Computed values

gaseous MoCl2(NMe2), name: dichloro(dimethylamido)molybdenum | ωB97M-V//ωB97X-D3(BJ) | change in the cation's energy on relaxing from the neutral's geometry -0.51 eV | change in the anion's energy on relaxing from the neutral's geometry -0.46 eV
gaseous GaH2(OiPr), name: dihydrido(isopropoxo)gallium | ωB97M-V//ωB97X-D3(BJ) | change in the cation's energy on relaxing from the neutral's geometry -0.73 eV
gaseous SiH2(NH2), name: amidodihydridosilicon | ωB97M-V//ωB97X-D3(BJ) | change in the cation's energy on relaxing from the neutral's geometry -0.98 eV | change in the anion's energy on relaxing from the neutral's geometry -0.72 eV
gaseous 1,4-C6H4(NH2)2, name: 1,4-diaminobenzene | ωB97M-V//ωB97X-D3(BJ) | change in the cation's energy on relaxing from the neutral's geometry -0.59 eV
gaseous SbH2Br, name: bromodihydridoantimony | ωB97M-V//ωB97X-D3(BJ) | change in the cation's energy on relaxing from the neutral's geometry (the cation is rearranged) -0.62 eV | change in the anion's energy on relaxing from the neutral's geometry -0.88 eV
gaseous MoCl4I, name: tetrachloroiodomolybdenum | ωB97M-V//ωB97X-D3(BJ) (remark: a ground state's spin is unsure) | change in the cation's energy on relaxing from the neutral's geometry -0.11 eV
gaseous MoClBr2, name: dibromochloromolybdenum | ωB97M-V//ωB97X-D3(BJ) | change in the cation's energy on relaxing from the neutral's geometry -0.21 eV | change in the anion's energy on relaxing from the neutral's geometry -0.67 eV
gaseous GaF3(SMe2), name: (dimethyl sulfide)trifluorogallium | ωB97M-V//ωB97X-D3(BJ) | change in the cation's energy on relaxing from the neutral's geometry (the cation is in loosely held pieces) -1.45 eV
gaseous BMe2(CH2tBu), name: dimethyl(neopentyl)borane | ωB97M-V//ωB97X-D3(BJ) | change in the cation's energy on relaxing from the neutral's geometry -0.89 eV
gaseous Hf(NMe2)2(OH)2, name: bis(dimethylamido)dihydroxohafnium | ωB97M-V//ωB97X-D3(BJ) | change in the cation's energy on relaxing from the neutral's geometry -0.61 eV
gaseous SnCl2(SMe2), name: dichloro(dimethyl sulfide)tin | ωB97M-V//ωB97X-D3(BJ) | change in the cation's energy on relaxing from the neutral's geometry -0.42 eV
gaseous ReI3, name: rhenium triiodide | ωB97M-V//ωB97X-D3(BJ) | change in the cation's energy on relaxing from the neutral's geometry -0.36 eV | change in the anion's energy on relaxing from the neutral's geometry -0.51 eV
gaseous C(OH)2, name: dihydroxocarbon | ωB97M-V//ωB97X-D3(BJ) | change in the cation's energy on relaxing from the neutral's geometry -0.79 eV
gaseous CrO2Cl(NH2), name: amidochlorodioxochromium | ωB97M-V//ωB97X-D3(BJ) | change in the cation's energy on relaxing from the neutral's geometry -0.41 eV | change in the anion's energy on relaxing from the neutral's geometry -0.63 eV
gaseous SbEt3, name: triethylantimony | ωB97M-V//ωB97X-D3(BJ) | change in the cation's energy on relaxing from the neutral's geometry -0.48 eV
gaseous MoCl3(OtBu), name: (tert-butoxo)trichloromolybdenum | ωB97M-V//ωB97X-D3(BJ) | change in the cation's energy on relaxing from the neutral's geometry -0.46 eV | change in the anion's energy on relaxing from the neutral's geometry -0.94 eV
gaseous GeH2(NMe3), name: dihydrido(trimethylamine)germanium | ωB97M-V//ωB97X-D3(BJ) | change in the cation's energy on relaxing from the neutral's geometry -0.63 eV
gaseous Al(AsH3), name: (arsine)aluminium | ωB97M-V//ωB97X-D3(BJ) | change in the cation's energy on relaxing from the neutral's geometry -0.14 eV | change in the anion's energy on relaxing from the neutral's geometry -0.09 eV
gaseous Hf(NMe2)3(OH), name: tris(dimethylamido)(hydroxo)hafnium | ωB97M-V//ωB97X-D3(BJ) | change in the cation's energy on relaxing from the neutral's geometry -0.76 eV
gaseous Fe(CO)3(NCMe), name: (acetonitrile)tricarbonyliron | ωB97M-V//ωB97X-D3(BJ) (remark: a ground state's spin is unsure) | change in the cation's energy on relaxing from the neutral's geometry -0.75 eV
gaseous HfF(NMe2)2, name: bis(dimethylamido)fluorohafnium | ωB97M-V//ωB97X-D3(BJ) | change in the cation's energy on relaxing from the neutral's geometry -0.21 eV | change in the anion's energy on relaxing from the neutral's geometry -0.01 eV
gaseous Al(Me-amd), name: (N,N'-dimethylacetamidinato)aluminium | ωB97M-V//ωB97X-D3(BJ) | change in the cation's energy on relaxing from the neutral's geometry -0.35 eV
gaseous [AlF3]2, name: aluminium trifluoride dimer | ωB97M-V//ωB97X-D3(BJ) | change in the cation's energy on relaxing from the neutral's geometry -1.33 eV | change in the anion's energy on relaxing from the neutral's geometry (the anion is rearranged) -1.01 eV
gaseous ReO2H, name: hydridodioxorhenium | ωB97M-V//ωB97X-D3(BJ) (remark: a ground state's spin is unsure) | change in the cation's energy on relaxing from the neutral's geometry -0.97 eV | change in the anion's energy on relaxing from the neutral's geometry -0.07 eV